- MoRhCo$_2$ (11-20) (P3m1, trigonal), d$_{slab}$ = 6.6 Å: DFT-LDA DOS within ~0.2 eV of E$_F$ 1.413 states/eV per atom, degree of spin polarisation around E$_F$ -34.78 %, maximum site-projected spin moment 1.877 Bohr magnetons
- Pd$_5$Te (010) (C2/m, monoclinic), d$_{slab}$ = 11.9 Å: r2SCAN+SOC DOS within ~0.2 eV of E$_F$ 0.598 states/eV per atom
- Pd$_2$AgSb, slab model of the (110) surface, around 9 Å in thickness, indices relative to the ordered structure's axes, outermost Ag exchanged for Au: BLYP DOS within ~0.2 eV of E$_F$ 0.479 states/eV per atom
- Pd$_7$InSb$_2$ (I4/mmm, tetragonal): r²SCAN DOS within ~0.2 eV of E$_F$ 0.319 states/eV per atom
- Hf$_4$Ru$_5$Sn (110) (P4/mmm, tetragonal), d$_{slab}$ = 9.1 Å: HSE (remark: doubtful) DOS within ~0.2 eV of E$_F$ 0.388 states/eV per atom
- AuCu$_2$Zn (I-4m2, tetragonal): HSE DOS within ~0.2 eV of E$_F$ 0.231 states/eV per atom, mean Fermi velocity ⟨v$_F$⟩ 14.10 10⁵ m/s
- HfNiGe$_2$ (100) (Pmn2$_1$, orthorhombic), d$_{slab}$ = 5.8 Å: r²SCAN DOS within ~0.2 eV of E$_F$ 0.468 states/eV per atom
- ScCoBN (100) (P4/nmm, tetragonal), d$_{slab}$ = 6.6 Å: vdW-DF3-opt2 DOS within ~0.2 eV of E$_F$ 0.544 states/eV per atom
- hcp gold (11-20) (P6$_3$/mmc, hexagonal), d$_{slab}$ = 7.1 Å: GGA-PBEsol (remark: doubtful) DOS within ~0.2 eV of E$_F$ 0.280 states/eV per atom
- TiMoSi (P-62m), (10-10) surface, 11.9 Å film: HSE DOS within ~0.2 eV of E$_F$ 0.500 states/eV per atom
- ZrTi3Ge2 (I4mm), (100) surface, 5.6 Å film: r2SCAN+SOC DOS within ~0.2 eV of E$_F$ 1.357 states/eV per atom
- LaYPt2 (Amm2), (010) surface, 11.5 Å film: GGA-PBEsol DOS within ~0.2 eV of E$_F$ 0.748 states/eV per atom